compound  space group  case  theory  remark  result
SrAl2Te4  I422  -  r²SCAN and r²SCAN+rVV10  signs depend on the cell's orientation  r41 Pockels coefficient -0.11 pm/V
Na4SnSe4  P-421c  -  r²SCAN+rVV10  -  mean on-site force constant Φii of Na 32 N/m; mean on-site force constant Φii of Sn 205 N/m; mean on-site force constant Φii of Se 88 N/m
Ag2GeSiTe4  Fmm2  electrons  HSE06 with spin–orbit coupling  -  Seebeck coefficient at 900 K and a carrier concentration of 1e+18 cm⁻³ -128 μV/K; Seebeck coefficient at 900 K and a carrier concentration of 1e+19 cm⁻³ -267 μV/K; Seebeck coefficient at 900 K and a carrier concentration of 1e+20 cm⁻³ -164 μV/K
KMgAs  #129  temperature: 300 K  r²SCAN+rVV10  -  Λ_median of heat-carrying phonons 24 nm; median heat-carrier speed 2.5 km s⁻¹; κ-weighted median phonon relaxation time 9.1 ps
PtSnO4  #109  -  r²SCAN with spin–orbit coupling  The undoped crystal's own electrons and holes change the coefficient by 10 μV/K or more up to 10¹⁸ per cm³ at 900 K, and the second set's often at heavier doping and lower temperature too. Those values hang on the gap, and on giving electrons and holes the same relaxation time. r2SCAN usually makes a gap too narrow. HSE06 gives these bands a gap of 2.63 eV  Seebeck coefficient at zero doping and T = 900 K -577 μV/K
Ba2ScGaS5  #36  -  r²SCAN and r²SCAN+rVV10  -  refractive index for light polarized along the a axis 2.394; n (E ∥ b) 2.281; n (E ∥ c) 2.270
ordered W0.75Mo0.25S2  #187  -  r²SCAN and r²SCAN+rVV10  -  ordinary index of refraction no (E ⊥ c) 3.682; n (E ∥ c) 2.349
Mg2MnO4  Cmmm  at 600 K  r²SCAN+U  -  median speed of the phonons responsible for heat conduction along the hardest heat-flow direction 3.4 km s⁻¹; median relaxation time τ of the heat carriers in the most thermally resistive direction 3.0 ps
Heusler Cu2TiIn  -  -  r²SCAN  -  phonon energy ħω below which 50% of the resistivity ρ(77 K) arises 11 meV
Cs2ZnH4  #62  -  r²SCAN  -  root-mean-square displacement of Cs along one axis at 0 K 0.051 Å; root-mean-square displacement of Zn along one axis at 0 K 0.055 Å; root-mean-square displacement of H along one axis at 0 K 0.167 Å
LaAsP4  #11  p-type transport  HSE06 with spin–orbit coupling  -  Seebeck coefficient at 600 K and a carrier concentration of 1e+18 cm⁻³ 606 μV/K; Seebeck coefficient at 600 K and a carrier concentration of 1e+19 cm⁻³ 476 μV/K; Seebeck coefficient at 600 K and a carrier concentration of 1e+20 cm⁻³ 283 μV/K; Seebeck coefficient at 600 K and a carrier concentration of 1e+21 cm⁻³ 104 μV/K
MnV2Se4S2  #160  -  r²SCAN+rVV10  -  max. phonon frequency 357 1/cm; mean phonon frequency 198 1/cm; TD derived from the average phonon frequency 379 K; width of the widest forbidden frequency range between phonon bands 0 1/cm; ZPE 36.8 meV per atom; cv at 298 K 0.384 J/g·K
HfTiSe4  P2/m  holes  r²SCAN with spin–orbit coupling  The undoped crystal's own electrons and holes change the coefficient by 10 μV/K or more up to 10¹⁹ per cm³ at 300 K, up to 10²⁰ at 600 K and up to 10²⁰ at 900 K, and the second set's often at heavier doping and lower temperature too. Those values hang on the overlap, and on giving electrons and holes the same relaxation time. r2SCAN can close a real gap. HSE06 gives these bands a gap of 0.27 eV  Seebeck coefficient at 300 K and a carrier concentration of 1e+18 cm⁻³ 11 μV/K; Seebeck coefficient at 300 K and a carrier concentration of 1e+19 cm⁻³ 24 μV/K; Seebeck coefficient at 300 K and a carrier concentration of 1e+20 cm⁻³ 74 μV/K; Seebeck coefficient at 300 K and a carrier concentration of 1e+21 cm⁻³ 27 μV/K
AuIrS2  #166  temperature: 300 K  r²SCAN  -  cubic anharmonic force as a percentage of the harmonic force at classical thermal displacements 13; Γ_4ph as a percentage of Γ_total for heat-carrying phonons 15; 100 × κC/(κP + κC) 0.00
Gd3MnGaS7  #173  temperature: 600 K  r²SCAN  -  cubic anharmonic force as a percentage of the harmonic force at classical thermal displacements 25; Γ_4ph as a percentage of Γ_total for heat-carrying phonons 9; 100 × κC/(κP + κC) 26
hafnium orthosilicate  #141  temperature: 600 K  r²SCAN  -  Λ_median of heat-carrying phonons 34 nm; median heat-carrier speed 3.6 km s⁻¹; κ-weighted median phonon relaxation time 9.6 ps
K2Mo2O5(C2O4)2·2H2O  #14  -  r²SCAN+U and r²SCAN+U+rVV10  -  total (electronic + ionic) dielectric constant 6.3
alpha-BeI2  Ibam  at 300 K  r²SCAN+rVV10  -  median speed of the phonons responsible for heat conduction along the hardest heat-flow direction 0.94 km s⁻¹; median relaxation time τ of the heat carriers in the most thermally resistive direction 11 ps
Na4MgSi2Se6  #5  -  r²SCAN  -  strongest IR peak position 405 1/cm; IR intensity of the most intense mode 484 km/mol; IR intensity summed over all modes 2964 km/mol; highest polar LO phonon frequency 532 1/cm
LaCuGe2  #63  -  r²SCAN  -  electron-phonon coupling strength 0.40; partial λ of the lowest three phonon branches relative to λ_tot 26 %; Tc 0.21 K; superconducting critical temperature Tc (anisotropic calculation) 0.26 K; superconducting transition temperature from the McMillan formula 0.25 K; Tc^AD 0.25 K
Y4MgS7  #8  -  r²SCAN  -  highest polar LO phonon frequency 363 1/cm
MgB2C2  #64  temperature: 600 K  r²SCAN  -  grain-interior phonon thermal conductivity parallel to a at 100 nm grain size 22 W m⁻¹ K⁻¹; b-axis κph within one 100 nm crystallite 22 W m⁻¹ K⁻¹; κL ∥ c (within one 100 nm grain) 4.1 W m⁻¹ K⁻¹
Cs3As5O9  P31m  holes  HSE06 with spin–orbit coupling  -  Seebeck coefficient at 600 K and a carrier concentration of 1e+18 cm⁻³ 763 μV/K; Seebeck coefficient at 600 K and a carrier concentration of 1e+19 cm⁻³ 564 μV/K; Seebeck coefficient at 600 K and a carrier concentration of 1e+20 cm⁻³ 366 μV/K; Seebeck coefficient at 600 K and a carrier concentration of 1e+21 cm⁻³ 165 μV/K
CuGa5Te8  #5  -  r²SCAN+rVV10 and r²SCAN  signs depend on the cell's orientation  e34 coefficient 0.02 C/m2; e36 coefficient 0.03 C/m2